First-principles data

- pair of bare Ru(0001) and, as its reference, amorphous HfO₂ with 6.7 OH/nm², initial uptake of tetrakis(dimethylamido)hafnium after the inhibitor acetylacetone (enol) (100 Pa; a full layer wherever it stays), precursor pressure at the surface 10 Pa: transition-state theory on r2SCAN+rVV10 (no better than guessing on published processes) (remark: this method missed its lab check on sticking probabilities; first steps on ideal surfaces, not a film's selectivity; one patch of a glass that a learned potential made; the limits are for a further step that takes 1 s or no time; this approach missed its lab check on selectivity; uptake on HfO2 may be too low) lower bound on log10(r_uptake on Ru(0001) / r_uptake on HfO₂) at 150 °C 6.2, lower bound on log10(r_uptake on Ru(0001) / r_uptake on HfO₂) at 250 °C 5.0, lower bound on log10(r_uptake on Ru(0001) / r_uptake on HfO₂) at 350 °C 4.2, upper bound on log10 of the uptake-rate ratio, Ru(0001) to HfO₂, at 150 °C 13.0, upper bound on log10 of the uptake-rate ratio, Ru(0001) to HfO₂, at 250 °C 13.2, upper bound on log10 of the uptake-rate ratio, Ru(0001) to HfO₂, at 350 °C 13.0